{"formula": "K2NiCl4", "sg": "P4/mmm, No. 123", "xc": "GGA-PBEsol", "remark": "doubtful", "hole effective mass (harmonic mean over directions) [m_0]": 5.204}
{"formula": "Ti2TaCu3", "sg": "Pmmm", "case": "on the lattice of Ti2TaAl3", "xc": "GGA-PBEsol", "near-Fermi-level density of states (DOS, window half-width ≈ 0.2 eV) [states/eV per atom]": 1.204, "direction-averaged resistivity scaling figure of merit (ρ0λ) [10⁻¹⁶ Ω m²]": 6.881}
{"formula": "BeZnTe2", "sg": "P3m1, No. 156", "case": "-2.25% biaxial strain in the (0001) plane", "xc": "r²SCAN", "cell volume per atom [Å^3/atom]": 24.7}
{"formula": "PbAg2SiS3Se", "sg": "P1, No. 1", "xc": "optPBE-vdW", "calculated minimum direct band gap [eV]": 1.290}
{"formula": "HfSn4Se9Te", "sg": "P3m1, No. 156", "xc": "r²SCAN", "near-Fermi-level density of states (DOS, window half-width ≈ 0.4 eV) [states/eV per atom]": 0.084}
{"formula": "LaIrCo2", "sg": "C2/m", "xc": "GGA-PBEsol", "remark": "doubtful: it relaxed to a cell whose proportions differ from the given one's by over 8%; without LO-TO splitting", "top zone-centre optical mode [cm⁻¹]": 261}
{"formula": "Sc2Te3", "sg": "C2/c, No. 15", "xc": "PET-OMAD-S (machine-learned potential)", "remark": "without LO-TO splitting", "top zone-centre optical mode [cm⁻¹]": 250}
{"formula": "SrIrAl4Si2", "sg": "P4/mmm, No. 123", "xc": "HSE", "near-Fermi-level density of states (DOS, window half-width ≈ 0.2 eV) [states/eV per atom]": 0.183, "Hill-averaged shear modulus GH [GPa]": 59.23, "Hill-averaged Young's modulus [GPa]": 148.4, "single-crystal elastic constant C11 [GPa]": 170.1, "single-crystal elastic constant C12 [GPa]": 67.12, "single-crystal elastic constant C13 [GPa]": 61.83}